DFT results

Crystal; Symmetry; System; Method; Remark; Surface energy [J/m²]
CaZn2GaAl; I-4m2; (100) surface, 8.1 Å film; r²SCAN+SOC; doubtful: it includes the strain energy of another functional's geometry; 1.1
Sn2Fe4U; P42/mnm; (100) facet, thickness t = 7.1 Å; r²SCAN; doubtful: it includes the strain energy of another functional's geometry; 1.6